Computed values

compound & space group & system & theory & remark & magnetization M [Bohr magnetons per atom] \\
\hline
cubic VCo$_2$Sn (110) & Fm$\bar{3}$m & 8.4 Å film & GGA-PBEsol & - & 0.23 \\
LiFeO2 & I41/amd & (001) surface, 8.1 Å film & GGA-PBEsol & - & 0.94 \\
cubic Be$_3$Mn (111) & Pm$\bar{3}$m & 7.4 Å film & GGA-PBEsol & - & 0.01 \\
tetragonal Mn$_2$Sb (100) & P4/nmm & 9.7 Å film & r2SCAN meta-GGA & not the ground state; doubtful: the cells may differ in a second way, such as a distortion that only some of them made, so their differences needn't come from the stated change & 2.24 \\
CdNiSe2 & R3m & (11-20) surface, 4.1 Å film & GGA-PBE & - & 0.18 \\
MoV3O8 & Cm & - & GGA-PBE & - & 0.41 \\
rhombohedral BaSrLaRuO$_6$ & R3 & - & DFT-LDA & - & 0.30 \\
ilmenite NiTiO$_3$ (0001) & R$\bar{3}$ & 18.4 Å film & PBEsol+U & - & 0.40 \\